Calculated properties

| formula | symmetry | case | theory | remark | local magnetic moment on the Ru atom in charge state +4, within its PAW sphere [μB] | local magnetic moment on the Ru atom in charge state +3, within its PAW sphere [μB] | local magnetic moment on the Ru atom in charge state -1, within its PAW sphere [μB] |
|---|---|---|---|---|---|---|---|
| Al7BN8 | Cm | ruthenium interstitial defect (Ru_i), ordered phase of the alloy | DFT (r2SCAN) | the spin is unsure; a lower state may be missing | 1.24 | 0.68 | 0.76 |